Compound; Case; Functional; Remark; Result
uncovered (110) face of molybdenum; "Cl atom (in Cl3Mo; bonded to Mo, and to Mo of the surface) of the adsorbed product of the step MoCl4* → MoCl3* + Cl* (earlier: MoCl5 dissociates at its bond to Cl), coverage 0.89 per nm²"; PBEsol ΔSCF on r²SCAN+rVV10 geometries; "not checked against measurements; the product may have lower forms"; Cl 2p3/2 binding energy shift relative to Cl bonded to H in gas-phase HCl (work function of the adsorbate-free surface added) -3.95 eV
H-covered Si(100)-p(2×1) with all dimers doubly occupied (one H per dimer Si); "Cl atom (bonded to Si of the surface; one of 2 alike) of reacted Cl2 (split into 2 × Cl (on Si)), coverage 0.85 per nm²"; PBEsol ΔSCF on r²SCAN+rVV10 geometries; "not checked against measurements; other products may be lower"; Cl 2p3/2 XPS chemical shift referenced to the Cl-bonded Cl atom of gas-phase Cl2 -4.05 eV
monoclinic HfO2 with a fluorinated (001) face carrying bridging fluorine at an areal density of 7.6 nm⁻²; Cl atom (bonded to Mo, and to Hf of the surface) of intact adsorbed MoO2Cl2, coverage 0.95 per nm²; r²SCAN ΔSCF on r²SCAN+rVV10 geometries; "not checked against measurements; one of several forms of this termination; the surface is metastable, as it has a lower form; partly dissociated, with a bond stretched by over 18%"; "EB(Cl 2p3/2) − EB(Cl 2p3/2, Cl bonded to Mo in MoO2Cl2 gas) -2.13 eV; initial-state part of BE(Cl 2p3/2) − BE(2p3/2 of Mo-bonded Cl in MoO2Cl2 gas) -0.91 eV; final-state contribution to the Cl 2p3/2 core-level shift relative to Cl bonded to Mo in gas-phase MoO2Cl2 -1.22 eV"
α-cristobalite SiO2(101) surface with 4.9 single silanol groups per nm²; "Cl atom (in AlCl; bonded to Al) of reacted AlCl (turned into AlClHO (with OH from the slab, on O and Si)), coverage 0.61 per nm²"; PBEsol ΔSCF on r²SCAN+rVV10 geometries; "not checked against measurements; other products may be lower"; core-level Cl 2p3/2 binding-energy shift (relative to Cl bonded to Al in gaseous aluminium monochloride) -0.81 eV
0.25 ML O(hcp)/Ru(0001)-(2×2); Cl atom (bonded to In) of intact adsorbed InCl3, coverage 0.99 per nm²; PBEsol ΔSCF on r²SCAN+rVV10 geometries; "not checked against measurements; partly dissociated, with a bond stretched by over 18%; at best metastable, as a reacted form is lower"; Cl 2p3/2 binding energy shift relative to Cl bonded to In in gas-phase InCl3 (work function of the adsorbate-free surface added) -2.77 eV
hydroxylated α-Al2O3(0001) surface with 15.3 bridging OH groups per nm²; "Cl atom (in Cl2HSi; bonded to Si; accepting an H bond from O; one of 2 alike) of the adsorbed product of the step O-H* + SiHCl3 → O-SiHCl2* + HCl, coverage 0.73 per nm²"; HSE06 ΔSCF on r²SCAN+rVV10 geometries; "not checked against measurements; the product may have lower forms"; EB(Cl 2p3/2) − EB(Cl 2p3/2, Cl bonded to Si in SiHCl3 gas) -2.52 eV
β-Si3N4(0001) with 6.0 NH2 and 6.0 NH per nm²; "Cl atom (in AlCl2H5HfN3; bonded to Al; accepting 2 H bonds from N) of the adsorbed product of the step Hf-N-H* + AlCl3 → Hf-N-AlCl2* + HCl (earlier: HfCl4 binds at N-H and loses Cl as HCl, then NH3 replaces the grafted group's Cl with NH2, releasing HCl (three times)), coverage 0.67 per nm²"; HSE06 ΔSCF on r²SCAN+rVV10 geometries; "not checked against measurements; the product may have lower forms"; EB(Cl 2p3/2) − EB(Cl 2p3/2, Cl bonded to Al in AlCl3 gas) -3.79 eV